{"compound": "B20 CoSi", "system": "averaged over orientations, single crystal with fully diffuse surfaces", "method": "RPBE + a Boltzmann size-effect model", "remark": "not checked against measurements; its bulk resistivity comes from a calculation that missed its lab check; leaves out conduction by topological surface states", "thin-film resistivity at 295 K (5 nm thick) [μΩ cm]": 192, "thin-film resistivity at 295 K (10 nm thick) [μΩ cm]": 140, "thin-film resistivity at 295 K (20 nm thick) [μΩ cm]": 108, "thin-film resistivity at 295 K (50 nm thick) [μΩ cm]": 85.7}
{"compound": "fifth transition state in the aqueous cleavage of the Si-N bond of SiF3-NHSiH3 (a cluster model of silicon nitride) by acetic acid", "system": "3 further explicit waters, etchant at 1 mol/L, associative path; at this point: Si-N breaks", "method": "ωB97M-V/SMD//B3LYP-D4", "Si-N Wiberg bond order (bond to the leaving group)": 0.05, "intrinsic atomic orbital charge on the central Si [e]": 2.00, "intrinsic atomic orbital charge on the leaving N [e]": -1.02}
{"compound": "Ta at the Cu(111)/β-Si3N4(0001) coincidence interface", "system": "most stable site, one solute atom per 0.50 nm², matched at 9:1 surface cells, rotated by 0°, Si3N4 strained by -0.3% and -0.3%", "method": "r²SCAN", "remark": "an idealized interface, with no sites tried inside the Si3N4", "shortest Ta-N distance from the solute [Å]": 1.99, "shortest Ta-Cu distance from the solute [Å]": 2.51, "shortest Ta-Si distance from the solute [Å]": 2.63, "Bader charge of the Ta solute [e]": 1.39, "Hirshfeld magnetic moment of the Ta solute [μB]": 0.00, "Voronoi volume of the Ta solute [Å³]": 13.0}
{"compound": "SnMo6Se8", "space_group": "R-3", "system": "r2SCAN structure", "method": "r²SCAN", "ballistic conductance per area (across the (0001) plane) [×10¹⁵ S/m²]": 0.149, "ballistic conductance per area (across the (10-10) plane) [×10¹⁵ S/m²]": 0.115, "ballistic conductance per area (across the (11-20) plane) [×10¹⁵ S/m²]": 0.114, "ballistic conductance per area (across the (10-11) plane) [×10¹⁵ S/m²]": 0.129}
{"compound": "an isolated pair of neutral As and Se atoms", "system": "lowest electronic state found", "method": "scalar-relativistic r2SCAN", "highest occupied orbital energy (2 Å apart) [eV]": -4.48}
{"compound": "amorphous indium gallium zinc oxide with an atomic ratio of In:Ga:Zn = 1:3:6", "system": "O atom (bonded to 1 Ga and 2 Zn; 2.96 Å from the defect) at interstitial H (charge +1; as a hydroxyl; nearest metals Zn at 2.4 Å, Zn at 2.5 Å, Zn at 2.7 Å, Ga at 2.9 Å and In at 2.9 Å)", "method": "LAK on r2SCAN geometries", "remark": "such values missed their lab check; a learned potential made the glass", "quadrupole coupling C_Q of ¹⁷O [MHz]": 4.64}
{"compound": "α-quartz SiO2", "space_group": "P3221", "system": "F on O's site next to Ge on Si's site, charge +1", "method": "r²SCAN", "remark": "such values missed their lab check", "initial-state O 1s binding-energy shift from the perfect crystal (mean over 2 atoms 2.1 Å from the defect's centre, the lower in value of 2 sorts there) [eV]": 1.83, "initial-state O 1s binding-energy shift from the perfect crystal (one atom 2.1 Å from the defect's centre, the higher in value of 2 sorts there) [eV]": 1.91, "initial-state Si 2p binding-energy shift from the perfect crystal (one atom 2.5 Å from the defect's centre) [eV]": 1.90, "initial-state O 1s binding-energy shift from the perfect crystal (one atom 3.0 Å from the defect's centre) [eV]": 1.35, "initial-state Si 2p binding-energy shift from the perfect crystal (one atom 3.3 Å from the defect's centre) [eV]": 0.95, "initial-state O 1s binding-energy shift from the perfect crystal (one atom 3.3 Å from the defect's centre) [eV]": 1.32}
{"compound": "hydroxylated m-ZrO2(-111) surface (4.5 bridging OH/nm²)", "system": "reaction [C4H9S]* + Ru(tmm)(CO)3 → [C4H9S]Ru(tmm)(CO)2* + CO (Ru(tmm)(CO)3 = tricarbonyl(trimethylenemethane)ruthenium) at a full inhibitor layer of butanethiol (bound by BuSH + OH* → C4H9S* + H2O; 3.0 per nm²), less one molecule per cell,, 1.33 nm² cell", "method": "rev-vdW-DF2//r2SCAN+rVV10", "remark": "not checked against measurements", "reaction energy (from the separated reactants to the adsorbed products) [eV]": 0.05, "reaction energy (from the separated reactants to the separated products) [eV]": 0.17}
{"compound": "bare Mo(110)", "system": "reaction Mo(CO)6 → Mo(CO)5* + CO* at a full inhibitor layer of trimethylamine (bound by NMe3 → C3H8N* + ½ H2; 3.3 per nm²), less one molecule per cell,, 1.54 nm² cell", "method": "rev-vdW-DF2//r2SCAN+rVV10", "remark": "not checked against measurements; the inhibitors move aside, over an unknown barrier", "reaction energy (from the separated reactants to the adsorbed products) [eV]": -4.44}
{"compound": "gas-phase reaction SiEt(OMe)3 → SiEt(OMe)2 + OMe", "method": "ωB97M-V//PBE0-D3(BJ)", "remark": "not checked against measurements", "bond dissociation enthalpy at 298 K [kJ/mol]": 510.6, "Gibbs energy of reaction at 298 K and 1 bar [kJ/mol]": 457, "Gibbs energy of reaction at 500 K and 1 bar [kJ/mol]": 419, "Gibbs energy of reaction at 700 K and 1 bar [kJ/mol]": 381}
{"compound": "the Ti-terminated rock-salt TiN(111) / MnP-type NiSi(010) junction", "system": "listed from the bottom up, matched at 15:4 surface cells, strained by up to 3%, each crystal's close-packed rows turned from the last one's by 6°", "method": "r²SCAN", "remark": "an idealized interface", "interlayer spacing (between the lower TiN and the upper NiSi) [Å]": 2.17, "shortest N-Si distance (between the lower TiN and the upper NiSi) [Å]": 3.31, "shortest N-Ni distance (between the lower TiN and the upper NiSi) [Å]": 3.27, "shortest Ti-Si distance (between the lower TiN and the upper NiSi) [Å]": 2.53, "shortest Ti-Ni distance (between the lower TiN and the upper NiSi) [Å]": 2.41}
{"compound": "Si(001)-(2×1), otherwise clean, 1 subsurface P atom under the site", "system": "reaction Cl* + H* → HCl(g) (recombinative desorption) at neighbouring atoms of two dimers in one row (Si-Cl and Si-H), 2.36 nm² cell", "method": "r2SCAN+rVV10", "zero-point correction to the reaction energy (to the separated products) [eV]": -0.08}